DFT results

Within r2SCAN+rVV10 shifted to the HSE06 gap, Na2CeBiSe4 (space group P2/m) is found to have a calculated onset above band gap of 0.68 eV and an efficiency of an ideal solar cell 0.5 μm thick by direct absorption of 4.5 %. Nb2Br8Cl (space group P-1) was studied in r2SCAN+rVV10 shifted to the HSE06 gap, where its calculated onset above band gap equals 0.04 eV, its onset of direct absorption at 10 per μm equals 0.72 eV, its direct absorption at 589 nm equals 0.034 per μm and its efficiency of an ideal solar cell 0.5 μm thick by direct absorption equals 16.0 %. Fr2CoCrS4 (space group Fddd) was studied in r2SCAN+rVV10 shifted to the HSE06 gap, where its calculated onset above band gap equals 0.52 eV, its onset of direct absorption at 10 per μm equals 1.78 eV, its direct absorption at 589 nm equals 14 per μm and its efficiency of an ideal solar cell 0.5 μm thick by direct absorption equals 17.7 %. mackinawite (ferrous sulfide) (space group P4/nmm) was studied in r2SCAN+rVV10 shifted to the HSE06 gap, where its calculated onset above band gap equals 0.22 eV, its onset of direct absorption at 10 per μm equals 2.85 eV, its direct absorption at 589 nm equals 0.00 per μm and its efficiency of an ideal solar cell 0.5 μm thick by direct absorption equals 15.6 %.